First-principles data

Formula  System  Theory  Remark  Result
amorphous InGaZnO4 generated with a cooling rate of 270 K/ps  O atom (bonded to 3 In; 3.24 Å from the defect) at an O vacancy (charge 0; the missing O was bonded to 1 In, 1 Ga and 2 Zn; nearest metals Ga at 1.7 Å, In at 1.8 Å, Zn at 2.5 Å, Zn at 2.6 Å and Ga at 3.4 Å)  r²SCAN  such values missed their lab check; a learned potential made the glass  nuclear quadrupole coupling constant C_Q of ¹⁷O 3.23 MHz; η (EFG) 0.69
amorphous Ga-Zn oxide (Ga:Zn = 1:1)  O atom (bonded to 4 Zn; 2.90 Å from the defect) at an O vacancy (charge 0; the missing O was bonded to 1 Ga and 3 Zn; nearest metals Ga at 1.6 Å, Zn at 1.8 Å, Zn at 2.5 Å, Zn at 2.7 Å and Ga at 3.6 Å)  LAK on r²SCAN geometries  such values missed their lab check; a learned potential made the glass  nuclear quadrupole coupling constant C_Q of ¹⁷O -2.86 MHz